Within r2SCAN+rVV10, a short-circuited capacitor of wurtzite Al₀.₆₇Sc₀.₃₃N (0001) between a W(110) bottom electrode and an Al(111) top electrode (8 cation planes thick, ordered alloy with zigzag chains of the rarer cation, bcc W and fcc Al strained to fit the film, abrupt single-domain model, polarized away from the top interface, planes counted from the interface that the polarization points away from) (remark: not checked against measurements; an electrode reconstructed) is found to have a density of states at the Fermi level in cation plane 7 of 0.010 per eV per cation and a density of states at the Fermi level in cation plane 8 of 0.046 per eV per cation. An O atom (of a hydroxyl; neighbours Ga at 1.92 Å (which has 4 O), In at 2.13 Å (6 O); H at 0.976 Å; 0.98 Å from the defect) at interstitial H (charge +1; as a hydroxyl; nearest metals Ga at 2.5 Å, In at 2.6 Å, Ga at 2.7 Å, Ga at 2.8 Å and In at 3.2 Å) in amorphous In-Ga oxide (In:Ga = 1:2) was studied in HSE06 on r2SCAN geometries (remark: such values missed their lab check; a learned potential made the glass), where its quadrupole coupling C_Q of ¹⁷O equals 7.06 MHz and its field-gradient asymmetry η equals 0.73. Within r2SCAN+rVV10, one N2 molecule in amorphous La₂Si₂O₇ network (at one cell's bottleneck, centred 1.68 Å from the nearest atom of the undisturbed glass, closest contact N to O 2.44 Å, at the transition state) (remark: a learned potential made the glass; bonds of the glass change; what the saddle joins is unconfirmed; the barrier is only a lower bound for its path; one of the path's saddles is unconfirmed, so the barrier may be too low) is found to have a harmonic wavenumber of the guest with the glass held still (highest mode) of 2390 cm-1, a harmonic wavenumber of the guest with the glass held still (2nd highest mode) of 360 cm-1, a harmonic wavenumber of the guest with the glass held still (3rd highest mode) of 290 cm-1, a harmonic wavenumber of the guest with the glass held still (4th highest mode) of 200 cm-1 and a harmonic wavenumber of the guest with the glass held still (5th highest mode) of 190 cm-1. Re on the As site in monoclinic diarsenic triselenide (P2₁/c) (on the 4e site with 3 Se neighbours at a mean 2.43 Å) was studied in r2SCAN+rVV10 with HSE06 band edges (remark: a lower state may be missing; spin-orbit coupling matters here, and is left out; less sure for a partly filled d or f shell; a charge may not be stable), where its transition level above valence band (+2/+1) equals 0.30 eV, its transition level below conduction band (+2/+1) equals 1.70 eV, its transition level above valence band (-1/-2) equals 1.92 eV and its transition level below conduction band (-1/-2) equals 0.08 eV. Within r2SCAN ΔSCF on HSE06 geometries, an O atom (bonded to 1 Al at 1.76 Å, 1 Ga at 1.85 Å and 1 Mg at 1.99 Å; bonded to the added Mg; 0.5 Å into the amorphous Al2O3 from the interface) at a Ga dangling bond (backed by two As and one O) with Mg in place of the Ga (charge 0; at the interface) in a stack of Al2O3 on Ga-terminated GaAs(001) (remark: atoms' shifts narrowly missed their lab check; one small model of the interface; includes a wider rearrangement of the stack; atoms move off their sites; the defect has rebonded away from its first site) is found to have a core-level O 1s binding-energy shift (relative to the same atom without the defect) of -0.05 eV. Within r2SCAN+rVV10, a surface Zn atom (bonded to 3 S, and to Cl of the adsorbate; 2.2 Å below the adsorbate-free surface's top heavy atom) beside reacted SiCl4 (split into Cl3Si (on S and Zn) and Cl (on Zn)) on bare zinc-blende ZnS(110) (coverage 0.82 per nm²) (remark: other products may be lower) is found to have a bond length Zn-S of 2.29 Å and a bond length Zn-Cl (to the adsorbate) of 2.39 Å. An O atom (bonded to 2 In and 2 Ga; to 2 In and 1 Ga without the defect; 3.42 Å from the defect) at an O vacancy holding two H (charge 0; as two H on metals; the missing O was bonded to 3 Ga; nearest metals Ga at 1.6 Å, Ga at 2.1 Å, Ga at 2.4 Å, In at 3.3 Å and Ga at 3.4 Å) in amorphous In-Ga oxide (In:Ga = 1:1) was studied in LAK on r2SCAN geometries (remark: such values missed their lab check; a learned potential made the glass; includes a lasting rearrangement of the glass), where its quadrupole coupling C_Q of ¹⁷O equals 3.12 MHz. Within HSE06-D3(BJ)//r2SCAN+rVV10, the etch step HF(g) → F (on 1 La) + H (on 1 OH), with the surface's La-O parted (HF splitting its H-F bond, starting over La and O) on hydroxylated hexagonal La2O3(0001), with 10.0 OH per nm² (1.20 nm² cell) (remark: not checked against measurements; other bonds change too; the surface has many forms, and lower ones may exist; the surface is metastable, as it has a lower form) is found to have an energy of the same dissociation (from the separated reactants to its lowest product found, which may be bonded otherwise than in the equation) of -1.79 eV. In–O bond cleavage in InCl₂(H₂O)-OIn(OH)₂(H₂O) (a cluster model of In₂O₃) by HF together with H₃O⁺ in aqueous solution (3 further explicit waters, etchant at 1 mol/L, its parts already together, a path on which the metal first binds the new group) was studied in ωB97M-V/SMD//B3LYP-D4 (remark: this method missed its lab check; the metal has fewer neighbors than in many solids, so may react far more easily than its film; the metal may hold too few waters; ωB97M-V's barriers on metals are below measured ones; forms with a further bridge, which can be much lower, were left out), where its gas-phase electronic part of the Gibbs energy barrier at 25 °C equals 33.2 kJ/mol, its continuum solvation part of the Gibbs energy barrier at 25 °C equals 12.2 kJ/mol, its zero-point part of the Gibbs energy barrier at 25 °C equals -3.1 kJ/mol, its thermal enthalpy part of the Gibbs energy barrier at 25 °C equals -3.7 kJ/mol and its entropic (-TΔS) part of the Gibbs energy barrier at 25 °C equals 7.4 kJ/mol. Within HSE06, Zr on the Al site in Ga₇AlAs₈ (F4̄3m) (an ordered alloy, with the pure elements as reservoirs) (remark: a hybrid suits this metal reservoir poorly; not checked against measurements) is found to have a formation energy with Fermi level in mid gap of 0.96 eV, a most stable charge with Fermi level in mid gap of 1 e, a formation energy with Fermi level at valence band top (charge +1) of 0.21 eV and a formation energy with Fermi level at valence band top (charge 0) of 1.32 eV. A Zn atom (neighbours O at 1.96, 1.98, 2.01, 2.08 and 2.28 Å; nearest metal Ga at 2.86 Å; 4.99 Å from the defect) at an O vacancy holding one H (charge 0; as H on metal; the missing O was bonded to 1 In, 1 Ga and 1 Zn; nearest metals Ga at 2.1 Å, Zn at 2.2 Å, In at 2.2 Å, Zn at 3.3 Å and Zn at 3.5 Å) in amorphous In-Ga-Zn-O (In:Ga:Zn = 1:3:6) was studied in HSE06 on r2SCAN geometries (remark: not checked against measurements; a learned potential made the glass; it may ionize in a larger cell; the isotropic part lacks core polarization; this form is never the stable one in HSE06), where its isotropic ⁶⁷Zn hyperfine coupling equals 27.5 MHz, its principal ⁶⁷Zn hyperfine value (smallest in size) equals 26.9 MHz, its principal ⁶⁷Zn hyperfine value (middle in size) equals 27.0 MHz and its principal ⁶⁷Zn hyperfine value (largest in size) equals 28.7 MHz. Within HSE06 on r2SCAN geometries, interstitial Cl at the Frank partial of vacancy type in Si (Fd-3m) (Burgers vector 1/3⟨111⟩, line along ⟨110⟩, fault plane (111), core structure: 5/7 ring, with every atom fourfold, one defect per 15.4 Å of line) (remark: the same calculation in r2SCAN missed its lab check) is found to have a binding energy to the dislocation (positive if they attract, charge +1) of 2.21 eV and a binding energy to the dislocation (positive if they attract, charge 0) of 2.50 eV. The reaction Si-O + NH3 → Si-NH2 + H-O of one molecule with one Si-O bond in amorphous CaMgSi₂O₆ network (at one 1.68 Å bond picked as typical, with the attacked Si bonded to 4 O, and the leaving O to 2 Si and 1 Mg at angles of 96° and 126° to the bond, at the transition state) was studied in r2SCAN+rVV10 (remark: a learned potential made the glass; other bonds change too), where its Bader charge of the attacked Si equals 3.19 e, its Bader charge of the leaving O equals -1.52 e, its Bader charge of the molecule's N equals -1.61 e and its Bader charge of the transferred H equals 0.57 e. Cl diffusion along the coincidence interface of Cu(111) with two sheets of graphene (matched at 12:13 surface cells, rotated by 16.1°, graphene strained by -1.5% and -1.5%) was studied in rev-vdW-DF2 (remark: the same calculation in r2SCAN missed its lab check; an idealized interface), where its segregation energy from its most stable site in bulk Cu (negative if bound) equals -2.07 eV. Within r2SCAN+rVV10, the added Hf atom (originally bonded to 6 F) carrying 2 NMe2 (the surface has 2 F fewer) on HfF4(100) with one added HfF4 unit (1.52 nm² cell) is found to have a Bader charge of the Hf atom of 2.63 e, a total Bader charge of the ligands of -0.97 e, an outward displacement of the Hf atom of 0.09 Å, a length of the Hf atom's shortest bond to the surface of 2.13 Å and a number of the Hf atom's remaining bonds to the surface of 4. O on N's site next to interstitial H in wurtzite GaN (P63mc) (net spin 1 μB at charge +1 and 0 μB at charge 0, in a metastable form at charge +1) was studied in HISS (remark: one charge is never the lowest (negative U); the pair isn't bound at some charges; such barriers missed their lab check, and real ones can be far lower), where its classical capture barrier from the configuration-coordinate curves (electron capture at charge +1) equals 0.24 eV, its Marcus capture barrier (electron capture at charge +1) equals 0.34 eV, its classical capture barrier from the configuration-coordinate curves (hole capture at charge 0) equals 0.06 eV and its Marcus capture barrier (hole capture at charge 0) equals 0.01 eV. Within r2SCAN+rVV10, one Re atom on a free-standing octahedral (1T) ZrS₂ monolayer missing one S atom from the upper face and a nearest S atom from the lower face (remark: this method missed its lab check; includes a lasting relaxation of the sheet; the empty opening is metastable) is found to have a binding energy (at its deepest site, against the free atom, positive if bound) of 5.51 eV, an energy relative to the free atom (at the transition state for passing through) of -4.27 eV, an energy relative to bulk Re (at its deepest site) of 2.45 eV, an energy relative to bulk Re (at the transition state for passing through) of 3.69 eV, an energy relative to an adatom on the pristine sheet (at its deepest site) of -1.15 eV and an energy relative to an adatom on the pristine sheet (at the transition state for passing through) of 0.08 eV. Within DD-PBE0 on HSE06 geometries, Cl on the O site neighboring H in an interstitial position in monoclinic zirconium(IV) oxide (P2₁/c) (charge -1, spin 1/2, on the O site with 3 Zr at a mean 2.09 Å, about C1 symmetry, nucleus: Zr with 6 O at 2.04 to 2.38 Å, 1 H at 2.11 Å and 1 Cl at 2.73 Å, 3.56 Å from the atom with the most spin) is found to have a net spin on the atom (in its Voronoi cell) of 0.022 electrons. Within RPBE on r2SCAN+rVV10 geometries, a T-phase (P4mm) PbTiO₃ (001) layer between two grounded Cu (001) contacts (17 cation planes thick, ending in TiO2, fcc Cu strained to fit the film, abrupt single-domain model) (remark: the same calculation in HSE06 missed its lab check; the electrode is strained by up to 8.7%; carriers spilled into the film in r2SCAN+rVV10, so barriers and fields reflect a pinned band edge, not the interface) is found to have an electron barrier (interface that the polarization points away from) of 0.46 eV, an electron barrier (interface that the polarization points toward) of -0.46 eV, a hole barrier (interface that the polarization points away from) of 1.24 eV and a hole barrier (interface that the polarization points toward) of 2.16 eV. Within r2SCAN ΔSCF on r2SCAN+rVV10 geometries, a Mo atom (bonded to 3 C, and to O and 3 Ru of the surface) of intact adsorbed Mo(C6H6)2 on Ru(0001), with a quarter layer of O in hcp hollows (2×2) (coverage 0.99 per nm²) (remark: its lab check passed, but had no case like this; partly dissociated, with a bond stretched by over 18%; its calibration, in a metal, may not carry over; at best metastable, as a reacted form is lower; a bond of the surface opens; less sure for a transition metal in a compound) is found to have a core-level Mo 3d5/2 binding energy (from the Fermi level, calibrated to one measured line) of 228.08 eV. A C atom (bonded to H, O and 2 C) of intact adsorbed AlMe2(OiPr) on structurally distorted (100)-oriented cubic TaN with a bare surface (coverage 0.65 per nm²) was studied in r2SCAN+rVV10 (remark: the thin slab distorts; the surface is metastable, as it has a lower form), where its bond length C-H equals 1.09 Å, its bond length C-O equals 1.44 Å, its bond length C-C equals 1.52 Å and its height above the adsorbate-free surface's top heavy atom equals 2.4 Å. Within r2SCAN, Si on the Al site neighboring Y on the Al site in alpha-aluminum(III) oxide (charge -1) is found to have a Bader charge of O (mean over 3 atoms 2.0 Å from the defect's centre) of -1.58 e, a Bader charge of O (mean over 3 atoms 2.6 Å from the defect's centre) of -1.69 e, a Bader charge of Al (mean over 2 atoms 2.9 Å from the defect's centre) of 2.51 e, a Bader charge of Al (mean over 3 atoms 3.1 Å from the defect's centre) of 2.50 e and a Bader charge of O (mean over 3 atoms 3.1 Å from the defect's centre) of -1.63 e. Within r2SCAN on HSE06 geometries, vanadium (V, which isn't a vacancy) on Si's site in zinc-blende SiGe (F-43m) (an ordered alloy, charge -1, spin 1, about Td symmetry, nucleus: Ge with 3 Si at 2.38 to 2.39 Å and 1 V at 2.47 Å, 2.47 Å from the atom with the most spin, mean of 4 alike) (remark: the isotropic part lacks core polarization) is found to have an isotropic ⁷³Ge hyperfine coupling a of 21.2 MHz and an axial ⁷³Ge hyperfine coupling b (A∥ = a + 2b) of 1.26 MHz. Hf on the Si site neighboring Mg on the Si site in β-trisilicon tetranitride (net spin 0 μB at charge 0 and 1 μB at charge -1) was studied in HISS (remark: a lower electronic state was found; such values missed their lab check), where its relaxation energy (charge 0, from the geometry of charge -1) equals 1.98 eV and its relaxation energy (charge -1, from the geometry of charge 0) equals 3.90 eV. Within r2SCAN, C on the As site neighboring Te on the As site in gallium monoarsenide (in its lowest form at each charge) is found to have a lowest principal value of the elastic dipole (positive if it expands the crystal) (charge 0) of -7.1 eV, a middle principal value of the elastic dipole (positive if it expands the crystal) (charge 0) of -7.0 eV and a highest principal value of the elastic dipole (positive if it expands the crystal) (charge 0) of -5.7 eV. Os migration by the vacancy mechanism in TiAlN2 (I41/amd) (an ordered alloy, on N's site, paired with a vacancy of N) was studied in PBEsol on r2SCAN geometries (remark: the same calculation in r2SCAN missed its lab check; diffusion in real samples may be far faster), where its activation energy of diffusion with equilibrium vacancies (against N2) equals 6.00 eV. HfO₂ (Pca2₁) doped with Ti at 12.5% of the cation sublattice ((001) film at +2% biaxial strain, one quasi-random Hf28Ti4O64 cell, uniform polarization reversal with oxygen crossing the cation planes, through Pbcm) was studied in PBEsol (remark: the same calculation in r2SCAN+rVV10 missed its lab check; real films switch at far lower fields), where its intrinsic coercive field from the path's steepest slope (forward) equals 15.5 MV/cm and its intrinsic coercive field from the path's steepest slope (backward) equals 15.4 MV/cm. SiMe3(NMe2) adsorbed on 4H-SiC(000-1), with one H on each top C atom (coverage 1.02 per nm², intact) was studied in r2SCAN+rVV10, where its shortest nonbonded distance from adsorbate N to surface H equals 2.51 Å. Vacancy-mediated Au diffusion in niobium disilicide (P6₂22) (on Nb's site, paired with a vacancy of Nb) was studied in r2SCAN (remark: this method missed its lab check; an upper bound), where its activation energy of diffusion at a fixed vacancy concentration equals 4.75 eV. Be/Si co-doped rocksalt GaN with 16.7% Be and 16.7% Si on the cation sites (stress-free, one quasi-random Ga32Be8Si8N48 cell) was studied in r2SCAN+rVV10 (remark: this method missed its lab check), where its energy relative to the wurtzite phase equals 880.6 meV per formula unit. Pb on the Mg site in magnesium monoxide (net spin 0 μB at charge +2 and 1 μB at charge +1) was studied in HSE06 + one-dimensional multiphonon theory (remark: other routes probably dominate; such values missed their lab check badly, and real capture can be far faster), where its direct multiphonon capture cross-section at 300 K (electron capture at charge +2) equals 1.3e-17 cm², its direct multiphonon capture cross-section at 150 K (electron capture at charge +2) equals 1.6e-17 cm², its direct multiphonon capture cross-section at 450 K (electron capture at charge +2) equals 2.5e-17 cm², its direct multiphonon capture coefficient at 300 K (electron capture at charge +2) equals 2.6e-10 cm³/s and its activation energy of the capture cross-section near 300 K (electron capture at charge +2) equals 0.02 eV. Within r2SCAN+rVV10, a gain peak (mostly the O-H stretch of hydrogen-bonded OH bonded to Si) in the infrared difference spectrum (after less before, reacting groups only, field normal to the surface, 20 cm-1 line width) of the step O-Ru(C5H5)* + H2O → O-Ru(OH)* + CpH (earlier: RuCp2 binds at O-H and loses Cp as CpH) on α-cristobalite SiO2(101) with 4.9 single silanols per nm² (1.6 nm² cell) (remark: such values missed their lab check in r2SCAN+rVV10; the product may have lower forms) is found to have a harmonic wavenumber of 3307 cm-1.